First-principles data

compound, space group, case, theory, remark, result
CaRhSi, P4/nmm, "(100)-oriented surface, 6.1 Å slab", r²SCAN, doubtful, density of states within about 0.2 eV of the Fermi energy 0.647 states/eV per atom
TiFe2In, P4/mmm, "(110) surface, 8.5 Å film", LDA, -, density of states within about 0.2 eV of the Fermi energy 1.042 states/eV per atom; DOS spin polarization near E_F -37.31 %; maximum site-projected spin moment 1.539 μ_B